DFT results

| formula | space group | case | method | mean atomic volume [A^3/atom] |
|---|---|---|---|---|
| TaVSi2As2 | #99 | +1.2% equibiaxial strain in (110) | PET-OMAD-S (machine-learned potential) | 15.3 |
| PbSnTeSe | #25 | uniaxial strain ∥ [100]: -1.5% | PET-OMAD-S (machine-learned potential) | 30.1 |
| Ni5Cu | P-6m2 | -0.75% biaxial strain in the (0001) plane | SevenNet-l3i5 (machine-learned potential) | 10.8 |
| Cr4AgHgSe8 | #216 | - | DFT-HSE06 | 22.3 |
| TiWInC | #186 | - | HSE03 | 14.5 |
| Pb7Si4C3 | #160 | - | DFT-r2SCAN | 24.6 |
| Pt2PdNi3 | #10 | - | EAM (force field) | 12.7 |
| ordered Be3Cd0.5Hg0.5S4 | #216 | - | MACE-MPA-0 (machine-learned potential) | 17.1 |
| PdAu3Ga6 | #156 | pressure: 8 GPa | DFT-PBEsol | 17.1 |
| VAu6Cu | P4/mmm | - | DFT-r2SCAN | 16.7 |
| CoNiAl3 | #44 | -1% equibiaxial strain in (100) | PET-OMat-S (machine-learned potential) | 13.2 |
| LiHfIrGe | #216 | - | DFT-HSE06 | 14.9 |